r²SCAN+rVV10 gives a supported In_5 cluster on W(110) with a half-monolayer (2×1) adlayer of O in 3-fold hollows (lowest-energy geometry found, no chemical reaction with the support) (remark: this method missed its lab check; a larger cell may hold a lower, longer shape; the flat form isn't level) a binding energy per atom relative to isolated adatoms (positive = bound) of 0.03 eV, a detachment energy of one atom to an isolated adatom of -0.08 eV, a per-atom atomisation energy of the adsorbed cluster into gas-phase atoms, leaving the clean slab of 2.78 eV and an E_3 + E_2 − E_N (adsorbed clusters, N the total number of atoms) of -0.26 eV.
r²SCAN+rVV10 gives a supported Re_3 cluster on the θ-TaN(0001) surface with a complete NH layer in the next N positions (lowest-energy geometry found, no chemical reaction with the support) (remark: this method missed its lab check; a much lower form may have been missed; rests on an intact structure that is metastable against reacting with the surface; the program warned about an electronic state; the slab's magnetism may be an artefact; an idealized termination) a binding energy per atom relative to isolated adatoms (positive = bound) of 1.32 eV, a detachment energy of one atom to an isolated adatom of 2.71 eV, a formation energy per atom relative to the bulk metal of 3.38 eV and a per-atom atomisation energy of the adsorbed cluster into gas-phase atoms, leaving the clean slab of 4.58 eV.
RPBE gives cluster of 2 Zn atoms on Ti(0001) (lowest-energy geometry found, no chemical reaction with the support) (remark: the same calculation in r2SCAN+rVV10 missed its lab check; the slab's magnetism may be an artefact) a binding energy per atom relative to isolated adatoms (positive = bound) of 0.02 eV, a detachment energy of one atom to an isolated adatom of 0.05 eV, a formation energy per atom relative to the bulk metal of -0.47 eV and a per-atom atomisation energy of the adsorbed cluster into gas-phase atoms, leaving the clean slab of 1.21 eV.
RPBE gives cluster of 5 Fe atoms on Cu(111) (lowest-energy geometry found, no chemical reaction with the support) (remark: the same calculation in r2SCAN+rVV10 missed its lab check) a binding energy per atom relative to isolated adatoms (positive = bound) of 0.80 eV, a detachment energy of one atom to an isolated adatom of 1.11 eV, a formation energy per atom relative to the bulk metal of 1.11 eV, a per-atom atomisation energy of the adsorbed cluster into gas-phase atoms, leaving the clean slab of 3.16 eV and an E_3 + E_2 − E_N (adsorbed clusters, N the total number of atoms) of 1.52 eV.
r²SCAN+rVV10 gives a 2-atom Mn nanocluster on the clean (10-10) face of wurtzite-type ZnO (lowest-energy geometry found, no chemical reaction with the support) (remark: this method missed its lab check; the intact adatom is only metastable) a binding energy per atom relative to isolated adatoms (positive = bound) of 0.25 eV and a detachment energy of one atom to an isolated adatom of 0.50 eV.
PBEsol predicts that a 6-atom Bi cluster on β-Si3N4(10-10) with 4.5 NH2 and 4.5 NH per nm² (lowest form found, unreacted with the surface) (remark: the same calculation in r2SCAN+rVV10 missed its lab check) has a binding energy per atom relative to isolated adatoms (positive = bound) of 2.29 eV, a detachment energy of one atom to an isolated adatom of 2.86 eV, a per-atom atomisation energy of the adsorbed cluster into gas-phase atoms, leaving the clean slab of 2.43 eV, an E_4 + E_2 − E_N (adsorbed clusters, N the total number of atoms) of 1.07 eV and an E_3 + E_3 − E_N (adsorbed clusters, N the total number of atoms) of 1.81 eV.
r²SCAN+rVV10 gives In_3 on clean GaAs(110) (lowest-energy geometry found, no chemical reaction with the support) (remark: this method missed its lab check; the flat form isn't level) a binding energy per atom relative to isolated adatoms (positive = bound) of 0.23 eV, a detachment energy of one atom to an isolated adatom of 0.43 eV and a per-atom atomisation energy of the adsorbed cluster into gas-phase atoms, leaving the clean slab of 2.30 eV.
PBEsol predicts that Ag_5 adsorbed on TMS-functionalized α-cristobalite SiO₂(101) (2.4 O-TMS and 2.4 OH groups per nm²) (lowest-energy geometry found, no chemical reaction with the support) (remark: the same calculation in r2SCAN+rVV10 missed its lab check; an atom lies within the surface; may include a change of the surface itself; a cluster changed between flat and heaped in this method; the flat form isn't level) has a binding energy per atom relative to isolated adatoms (positive = bound) of 1.36 eV and a detachment energy of one atom to an isolated adatom of 1.62 eV.
PBEsol gives Sb_3 on clean RuO₂(110) (lowest-energy geometry found, no chemical reaction with the support) (remark: the same calculation in r2SCAN+rVV10 missed its lab check; the slab's magnetism may be an artefact) a binding energy per atom relative to isolated adatoms (positive = bound) of 0.41 eV, a detachment energy of one atom to an isolated adatom of 0.51 eV and a per-atom atomisation energy of the adsorbed cluster into gas-phase atoms, leaving the clean slab of 3.53 eV.
PBEsol predicts that Mn_5 on TiN(111):O, with O in all sites of the next N layer (lowest-energy geometry found, no chemical reaction with the support) (remark: the same calculation in r2SCAN+rVV10 missed its lab check; an idealized termination) has a binding energy per atom relative to isolated adatoms (positive = bound) of -0.21 eV, a detachment energy of one atom to an isolated adatom of -0.29 eV, a per-atom atomisation energy of the adsorbed cluster into gas-phase atoms, leaving the clean slab of 2.81 eV and an E_3 + E_2 − E_N (adsorbed clusters, N the total number of atoms) of 0.01 eV.
rev-vdW-DF2 gives a cluster of 2 Re atoms on the 2×1-reconstructed Si(100) surface with one H adsorbed on each dimer atom (lowest-energy configuration found, surface reaction allowed) (remark: the same calculation in r2SCAN+rVV10 missed its lab check; an atom lies within the surface; includes the cost of raising sunken adatoms to the surface; it reacts with the surface, and a lower structure may well be missing) a binding energy per atom relative to isolated adatoms (positive = bound) of 0.59 eV.
r²SCAN+rVV10 gives 2-atom Ni cluster on clean Ge(100), p(2×2) asymmetric-dimer reconstruction (lowest-energy configuration found, surface reaction allowed) (remark: this method missed its lab check; an atom lies within the surface; the lowest form lies wholly beneath the top layer; it reacts with the surface, and a lower structure may well be missing) a binding energy per atom relative to isolated adatoms (positive = bound) of -0.38 eV.
r²SCAN+rVV10 predicts that a 2-atom Mg cluster on bare WC(0001), ending in W (lowest form found, unreacted with the surface) (remark: this method missed its lab check) has a binding energy per atom relative to isolated adatoms (positive = bound) of 0.08 eV, a detachment energy of one atom to an isolated adatom of 0.17 eV, a formation energy per atom relative to the bulk metal of -0.25 eV and a per-atom atomisation energy of the adsorbed cluster into gas-phase atoms, leaving the clean slab of 2.07 eV.
HSE06+D3(BJ)//r²SCAN+rVV10 gives an adsorbed Au 4-mer on clean rutile-type TiO₂(110) (lowest-energy geometry found, no chemical reaction with the support) (remark: the same calculation in r2SCAN+rVV10 missed its lab check; depends on the slab's thickness) a binding energy per atom relative to isolated adatoms (positive = bound) of 1.46 eV, a per-atom atomisation energy of the adsorbed cluster into gas-phase atoms, leaving the clean slab of 2.27 eV and an E_2 + E_2 − E_N (adsorbed clusters, N the total number of atoms) of 0.75 eV.
PBEsol predicts that a 3-atom Bi cluster on monolayer 1T-SnS2 (lowest form found, unreacted with the surface) (remark: the same calculation in r2SCAN+rVV10 missed its lab check; the intact adatom is only metastable) has a binding energy per atom relative to isolated adatoms (positive = bound) of 0.88 eV and a detachment energy of one atom to an isolated adatom of 1.68 eV.
r²SCAN+rVV10 gives a 2-atom Pd cluster on bare RuAl(110) (lowest form found, unreacted with the surface) (remark: this method missed its lab check; the program warned about an electronic state; the slab's magnetism may be an artefact) a binding energy per atom relative to isolated adatoms (positive = bound) of 0.04 eV, a detachment energy of one atom to an isolated adatom of 0.09 eV and a per-atom atomisation energy of the adsorbed cluster into gas-phase atoms, leaving the clean slab of 4.35 eV.
PBEsol gives a supported Ru_5 cluster on surface-fluorinated α-Al₂O₃(0001) carrying 15.3 bridge-bonded F atoms/nm² (lowest-energy geometry found, no chemical reaction with the support) (remark: the same calculation in r2SCAN+rVV10 missed its lab check) a binding energy per atom relative to isolated adatoms (positive = bound) of 4.00 eV, a detachment energy of one atom to an isolated adatom of 5.43 eV, a formation energy per atom relative to the bulk metal of 3.75 eV, a per-atom atomisation energy of the adsorbed cluster into gas-phase atoms, leaving the clean slab of 4.02 eV and an E_3 + E_2 − E_N (adsorbed clusters, N the total number of atoms) of 6.50 eV.
rev-vdW-DF2 gives Nb_3 cluster adsorbed on a freestanding MoS₂ monolayer with a top-side S vacancy concentration of 1/16 (lowest-energy geometry found, no chemical reaction with the support) (remark: the same calculation in r2SCAN+rVV10 missed its lab check; each separated part has a vacancy of its own; rests on an intact structure that is metastable against reacting with the surface; the flat form isn't level) a binding energy per atom relative to isolated adatoms (positive = bound) of -0.54 eV and a detachment energy of one atom to an isolated adatom of -1.02 eV.
rev-vdW-DF2 predicts that the m-ZrO₂(-111)-supported W_2 cluster (bare support) (lowest-energy geometry found, no chemical reaction with the support) (remark: the same calculation in r2SCAN+rVV10 missed its lab check; rests on an intact structure that is metastable against reacting with the surface) has a binding energy per atom relative to isolated adatoms (positive = bound) of 1.55 eV, a detachment energy of one atom to an isolated adatom of 3.10 eV, a formation energy per atom relative to the bulk metal of 4.09 eV and a per-atom atomisation energy of the adsorbed cluster into gas-phase atoms, leaving the clean slab of 4.64 eV.
r²SCAN+rVV10 gives a 5-atom palladium cluster supported on monolayer HfS₂ in the 1T phase (lowest-energy geometry found, no chemical reaction with the support) (remark: this method missed its lab check) a binding energy per atom relative to isolated adatoms (positive = bound) of -0.22 eV, a detachment energy of one atom to an isolated adatom of -0.07 eV and a per-atom atomisation energy of the adsorbed cluster into gas-phase atoms, leaving the clean slab of 3.45 eV.
r²SCAN+rVV10 predicts that Zn_5 on clean β-Mo₂N(001) (lowest-energy geometry found, no chemical reaction with the support) (remark: this method missed its lab check; the slab's magnetism may be an artefact) has a binding energy per atom relative to isolated adatoms (positive = bound) of 0.17 eV, a detachment energy of one atom to an isolated adatom of 0.42 eV, a formation energy per atom relative to the bulk metal of -0.28 eV, a per-atom atomisation energy of the adsorbed cluster into gas-phase atoms, leaving the clean slab of 1.97 eV and an E_3 + E_2 − E_N (adsorbed clusters, N the total number of atoms) of 1.21 eV.
RPBE predicts that Bi_4 on clean TiC(100) (lowest-energy geometry found, no chemical reaction with the support) (remark: the same calculation in r2SCAN+rVV10 missed its lab check) has a binding energy per atom relative to isolated adatoms (positive = bound) of 0.53 eV, a detachment energy of one atom to an isolated adatom of 0.62 eV, a per-atom atomisation energy of the adsorbed cluster into gas-phase atoms, leaving the clean slab of 2.19 eV and an E_2 + E_2 − E_N (adsorbed clusters, N the total number of atoms) of 0.08 eV.
RPBE predicts that cluster of 2 Mn atoms on Ir(111) (lowest-energy geometry found, no chemical reaction with the support) (remark: the same calculation in r2SCAN+rVV10 missed its lab check) has a binding energy per atom relative to isolated adatoms (positive = bound) of -0.01 eV, a detachment energy of one atom to an isolated adatom of -0.02 eV and a per-atom atomisation energy of the adsorbed cluster into gas-phase atoms, leaving the clean slab of 3.28 eV.
HSE06+D3(BJ)//r²SCAN+rVV10 gives Ta_6 cluster supported on a MoTe₂ monolayer (lowest-energy geometry found, no chemical reaction with the support) (remark: the same calculation in r2SCAN+rVV10 missed its lab check; rests on an intact structure that is metastable against reacting with the surface; the program warned about an electronic state) a binding energy per atom relative to isolated adatoms (positive = bound) of 2.89 eV.